[SG4] AlZn4Pd5 (101) (space group P4/mmm), slab thickness = 9.0 Å: work function Φ = 4.16 eV
[r2SCAN] PbSr2 (110) (space group Pnma), slab thickness = 9.1 Å: work function Φ = 2.72 eV
[HSE06] Pd3PtMg2 (010) (space group Cmmm), slab thickness = 12.1 Å: work function Φ = 4.43 eV
[mBEEF] InTa3, (110)-oriented film, thickness ≈ 7 Å, Mg substituted for the outermost In: work function Φ = 4.67 eV
[r2SCAN+rVV10] Cu9Ag (110) (space group Pmmm), slab thickness = 8.3 Å: work function Φ = 4.81 eV
[HSEsol] CoIr2Ge4, (110)-oriented film, thickness t ≈ 10 Å (ordered-cell indices): work function Φ = 4.81 eV
[HSE06] AgAs2 (001) (space group P2_1/c), slab thickness = 11.5 Å: work function Φ = 5.18 eV
[PBEsol] Pd2Pt7 (0001) (space group P-31m), slab thickness = 13.5 Å: work function Φ = 5.82 eV
[vdW-DF2] TaRu2Fe (space group Fm-3m), (110) surface, 6.5 Å film: work function Φ = 4.98 eV
[HSE06] InMgCa (100) (space group P4/nmm), slab thickness = 13.3 Å: work function Φ = 3.21 eV
[r2SCAN+rVV10] Ni4PdSc5 (110) (space group P4/mmm), slab thickness = 8.9 Å: work function Φ = 3.61 eV
[r2SCAN] CrB-type zirconium monosilicide (100), slab thickness = 7.5 Å: work function Φ = 4.00 eV
[r2SCAN] VK2Br6, (111)-oriented film, film thickness ~12 Å, plane indexed on the ordered lattice, Cs replacing the outermost K atoms: work function Φ = 5.57 eV
[HSE06] Pd5Te (010) (space group Cmmm), slab thickness = 11.5 Å: work function Φ = 4.72 eV
[LDA] GaAgPd2 (110) (space group P4/mmm), slab thickness = 4.1 Å: work function Φ = 4.64 eV
[BEEF-vdW] Ta5Pd (space group Cmmm), (010) surface, 13.5 Å film: work function Φ = 4.86 eV
[vdW-DF-C09] InIr2Zr (100) (space group I4/mmm), slab thickness = 8.6 Å: work function Φ = 4.03 eV
[HSE06] Pd2Nb, (010)-oriented film, thickness ≈ 10 Å, Ag substituted for the outermost Pd: work function Φ = 4.15 eV
[vdW-DF3-opt2] Au2RhSc3 (110) (space group P4/mmm), slab thickness = 9.3 Å: work function Φ = 3.89 eV
[r2SCAN] HfZrZn4, (100) film, about 8 Å thick ({11-20} on the underlying hexagonal axes), with Li for the outermost Zn: work function Φ = 4.02 eV
[MS-B86bl] CSi7 (space group C2/m), (100) surface, 7.5 Å film: work function Φ = 4.78 eV
[TM] Mg3Ba (110) (space group Fm-3m), slab thickness = 16.5 Å: work function Φ = 2.63 eV
[HSE06] ordered Zr0.5Ti0.5N (001) (space group I4_1/amd), slab thickness = 6.6 Å: work function Φ = 2.31 eV
[PBEsol] Cu5Ta (110) (space group P4/mmm), slab thickness = 5.7 Å: work function Φ = 4.52 eV
[r2SCAN+rVV10+SOC] Al2Cu2Ag (101) (space group P4/mbm), slab thickness = 10.3 Å: work function Φ = 4.67 eV
[PBEsol] IrNdSi3 (100) (space group I4mm), slab thickness = 4.2 Å: work function Φ = 4.31 eV
[HSE06] full-Heusler GaRu2V (110), slab thickness = 4.2 Å: work function Φ = 4.71 eV
[PBEsol] CrRu5Al4 (space group P4/mmm), (110) surface, 4.2 Å film: work function Φ = 4.81 eV
[HSEsol] In3Pd2Sr2 (001) (space group C2/m), slab thickness = 20.9 Å: work function Φ = 3.68 eV
[HSE06] Ga5Ba, (10-10)-oriented film, thickness ≈ 8 Å, Au substituted for the outermost Ga: work function Φ = 3.74 eV
[HISS] Zn3Hf2, (001)-oriented film, ~8 Å thick: work function Φ = 4.48 eV
[PBEsol] CoZrC (10-10) (space group P-62m), slab thickness = 5.1 Å: work function Φ = 3.29 eV